- silicon, substitutional Al atom next to the vacancy, total magnetic moment 2 μB for q = -1 and 1 μB for q = -2: HISS (remark: the spin is unsure; it has rearranged away from the named sites; other motions may carry the capture; the carrier moves to other atoms on the way, and a lower barrier may exist; one vibration describes it poorly; such barriers missed their lab check, and real ones can be far lower) Marcus hole-capture barrier, q = -2 0.95 eV
- IGZO (P2/m, no. 10), Zn vacancy next to an interstitial H atom, ordered cation arrangement, net magnetization 1 μB (q = 0), 0 μB (q = -1): DD-r2SCAN (remark: one charge is never the lowest (negative U); from an extrapolated curve; such barriers missed their lab check, and real ones can be far lower) Marcus barrier for electron capture in charge state 0 0.23 eV, classical hole trapping barrier from configuration-coordinate potential energy curves, defect charge -1 before capture 0.00 eV, Marcus hole-capture barrier, q = -1 0.00 eV
- β-silicon nitride, Au replacing Si, spin state with total moment 0 μB for defect charge -1 and 1 μB for defect charge -2, metastable form of the defect at charge -1: r2SCAN (remark: a lower electronic state was found; such barriers missed their lab check, and real ones can be far lower) Marcus hole-capture barrier, q = -2 0.49 eV
- MgO (Fm-3m), P on O's site, net spin 0 μB at charge +5 and 1 μB at charge +4: r2SCAN (remark: it has rearranged away from the named sites; one charge is never the lowest (negative U); an unsure charge correction; the carrier changes its orbital on the way; one vibration describes it poorly; such barriers missed their lab check, and real ones can be far lower) Marcus barrier for electron capture in charge state +5 0.45 eV, classical hole trapping barrier from configuration-coordinate potential energy curves, defect charge +4 before capture 0.56 eV, Marcus hole-capture barrier, q = +4 0.19 eV
- wurtzite AlN (P63mc), C on N's site, net spin 2 μB at charge +1 and 1 μB at charge 0: HISS (remark: such barriers missed their lab check, and real ones can be far lower) Marcus hole-capture barrier, q = 0 0.01 eV
- 4H-SiC (P63mc), vacancy of C next to a vacancy of C, on the hexagonal site of C and the quasi-cubic site of C, net spin 0 μB at charge +2 and 1 μB at charge +1: HSE06 (remark: such barriers missed their lab check, and real ones can be far lower) Marcus barrier for electron capture in charge state +2 0.77 eV, classical hole trapping barrier from configuration-coordinate potential energy curves, defect charge +1 before capture 0.36 eV, Marcus hole-capture barrier, q = +1 0.26 eV
- alpha-aluminum oxide (R-3c, no. 167), Al vacancy, total magnetic moment 3 μB for q = 0 and 2 μB for q = -1: r2SCAN (remark: the spin is unsure; such barriers missed their lab check, and real ones can be far lower) Marcus hole-capture barrier, q = -1 0.01 eV
- monoclinic HfO2 (P21/c), Os on Hf's site, net spin 0 μB at charge -2 and 1 μB at charge -3: HISS (remark: a lower electronic state was found; one charge is never the lowest (negative U); one vibration describes it poorly; the carrier changes its orbital on the way; from an extrapolated curve; such barriers missed their lab check, and real ones can be far lower) Marcus barrier for electron capture in charge state -2 0.44 eV
- monoclinic ZrO2 (P21/c), Cr on Zr's site, net spin 3 μB at charge -1 and 4 μB at charge -2: HISS (remark: one vibration describes it poorly; the host also self-traps holes; such barriers missed their lab check, and real ones can be far lower) Marcus hole-capture barrier, q = -2 1.19 eV
- gallium nitride, Ga vacancy next to a N vacancy, total magnetic moment 2 μB for q = +2 and 1 μB for q = +1: DD-r2SCAN (remark: such barriers missed their lab check, and real ones can be far lower) Marcus barrier for electron capture in charge state +2 1.66 eV, classical hole trapping barrier from configuration-coordinate potential energy curves, defect charge +1 before capture 0.31 eV, Marcus hole-capture barrier, q = +1 0.10 eV
- β-gallium(III) oxide (C2/m, no. 12), Cr replacing Ga, 6-coordinate Ga site, mean Ga–O bond length 2.00 Å, spin-only moments 1 μB (charge +2) and 2 μB (charge +1), charge +2 in a higher-lying local minimum: HISS (remark: may be a broken-symmetry spin state; the carrier changes its orbital on the way; such barriers missed their lab check, and real ones can be far lower) Marcus barrier for electron capture in charge state +2 2.25 eV
- α-quartz silica (P3221, no. 154), Pd replacing Si, spin state with total moment 2 μB for defect charge 0 and 1 μB for defect charge -1, metastable form of the defect at charge -1: r2SCAN (remark: the spin is unsure; a lower state was found; such barriers missed their lab check, and real ones can be far lower) Marcus barrier for electron capture in charge state 0 2.42 eV, Marcus hole-capture barrier, q = -1 0.43 eV
- zinc-blende Si0.5Ge0.5, interstitial W atom, ordered-alloy cell, N↑ − N↓ equivalent to 1 μB with defect charge +1 and 0 μB with defect charge 0: r2SCAN (remark: from an extrapolated curve; such barriers missed their lab check, and real ones can be far lower) Marcus barrier for electron capture in charge state +1 1.17 eV, classical hole trapping barrier from configuration-coordinate potential energy curves, defect charge 0 before capture 0.00 eV, Marcus hole-capture barrier, q = 0 0.00 eV
- ordered Hf0.5Zr0.5O2 (Pc, no. 7), W replacing Hf, total magnetic moment 2 μB for q = -2 and 1 μB for q = -3: r2SCAN (remark: one charge is never the lowest (negative U); the host also self-traps holes; from an extrapolated curve; such barriers missed their lab check, and real ones can be far lower) Marcus hole-capture barrier, q = -3 1.95 eV
- hafnium silicate (I41/amd, no. 141), Si vacancy, spin state with total moment 1 μB for defect charge -1 and 2 μB for defect charge -2, metastable form of the defect at charge -1: DD-r2SCAN (remark: may be a broken-symmetry spin state; one charge is never the lowest (negative U); the spin is unsure; other motions may carry the capture; such barriers missed their lab check, and real ones can be far lower) Marcus barrier for electron capture in charge state -1 2.32 eV, Marcus hole-capture barrier, q = -2 0.38 eV
- gallium phosphide, Au replacing Ga, total magnetic moment 2 μB for q = 0 and 1 μB for q = -1: HSE06 (remark: the spin is unsure; such barriers missed their lab check, and real ones can be far lower) Marcus hole-capture barrier, q = -1 0.31 eV
- hexagonal La2O3 (P-3m1), Zn on La's site, net spin 2 μB at charge +1 and 1 μB at charge 0: HISS (remark: the same atoms are lower as another defect; the host also self-traps holes; such barriers missed their lab check, and real ones can be far lower) Marcus hole-capture barrier, q = 0 0.00 eV